Computed values

formula; space group; case; theory; remark; surface energy per unit area [J m⁻²]
Ag3AsS4; Pmn21; (100) surface, 15.5 Å film; MS0; doubtful: it includes the strain energy of another functional's geometry; 0.2
cubic Pd3Cu(311) surface; Pm-3m; 11.5 Å film; r2SCAN+rVV10; -; 2.1
TaV2Co5; I4/mmm; (100) surface, 5.4 Å film; DFT (PBEsol); -; 3.2
trigonal LaNiO6I(11-20) surface; P312; 7.8 Å film; DFT (PBEsol); -; 0.8
monoclinic Pd2NiTe4(110) surface; C2/m; 7.6 Å film; hybrid DFT (HSE06); doubtful: it includes the strain energy of another functional's geometry; 0.3
orthorhombic HgZnSeTe(100) surface; Pmn21; 8.5 Å film; Stillinger-Weber (force field); -; 0.6
tetragonal SrRuIrSi2(100) surface; I-4m2; 10.4 Å film; hybrid DFT (HSE06); doubtful: it includes the strain energy of another functional's geometry; 1.9
tetragonal Co2PdNi2(110) surface; I4/mmm; 7.2 Å film; hybrid DFT (HSE06); doubtful: it includes the strain energy of another functional's geometry; 1.4
tetragonal Nb3In(110) surface; P4/mmm; 7.2 Å film; r2SCAN+SOC; -; 1.9
orthorhombic Ti3GaO(110) surface; Cmcm; 5.9 Å film; MACE-MPA-0 (machine-learned potential); -; 1.9
trigonal HfTi2SiC4(11-20) surface; P3m1; 5.0 Å film; PET-MAD-S 1.6 (machine-learned potential); -; 2.0
Ti2Nb3Ru5; C2/m; (100) surface, 19.4 Å film; SevenNet-l3i5 (machine-learned potential); -; 1.5
tetragonal Co2Cu5(110) surface; I4/mmm; 8.8 Å film; DFT (PBEsol); -; 2.1
B11 TiAg; P4/nmm; (101) surface, 8.1 Å film; r2SCAN+SOC; doubtful: it includes the strain energy of another functional's geometry; 1.8
TiTaMo2; Cmcm; (001) surface, 9.0 Å film; DFT (PBEsol); -; 2.6
tetragonal Pt8Al(100) surface; I4/mmm; 4.1 Å film; DFT-LDA; doubtful: it includes the strain energy of another functional's geometry; 3.0
hexagonal YSi2(10-11) surface; P6/mmm; 15.7 Å film; DFT (PBEsol); -; 0.8
cubic MgScZrIr(110) surface; F-43m; 9.4 Å film; DFT (r2SCAN); -; 1.3
orthorhombic Ti5Ru6As(001) surface; Immm; 12.9 Å film; DFT (PBEsol); -; 2.9
rhombohedral Ag2CuAl2(10-11) surface; R-3m; 4.9 Å film; PET-OMat-S (machine-learned potential); -; 0.9
monoclinic Fe2CoPdNi2(100) surface; C2/m; 11.3 Å film; MACE-MPA-0 (machine-learned potential); -; 2.0
hexagonal Pt2AuCu(11-20) surface; P63/mmc; 5.5 Å film; DFT (r2SCAN); -; 1.8
hexagonal Ti2Ta(10-11) surface; P6/mmm; 9.1 Å film; HSEsol; doubtful: it includes the strain energy of another functional's geometry; 2.6
orthorhombic CaTiN2(100) surface; Pmmn; 9.0 Å film; HISS; doubtful: it includes the strain energy of another functional's geometry; 1.4
tetragonal Hf5Pd3(110) surface; P4/mmm; 6.9 Å film; DFT (r2SCAN); -; 1.9
monoclinic LaCN2F(110) surface; P21/m; 12.6 Å film; rev-vdW-DF2; doubtful: it includes the strain energy of another functional's geometry; 0.7
Pb3SnSSe3; Cm; (010) surface, 6.4 Å film; HSE12+SOC; doubtful: it includes the strain energy of another functional's geometry; 0.3
orthorhombic GaAl4AsSb4(100) surface; Imm2; 4.3 Å film; PET-OMat-S (machine-learned potential); -; 0.4
tetragonal CrCo4(001) surface; I4/m; 5.2 Å film; PET-OMat-S (machine-learned potential); -; 2.7
Y2CuAl3; Cm; (010) surface, 11.1 Å film; hybrid DFT (HSE06); doubtful: it includes the strain energy of another functional's geometry; 1.4
TaW4Mo5; P4/mmm; (110) surface, 8.9 Å film; hybrid DFT (HSE06); doubtful: it includes the strain energy of another functional's geometry; 3.4
tetragonal CoNiCu(110) surface; P4mm; 3.5 Å film; MACE-MPA-0 (machine-learned potential); -; 1.9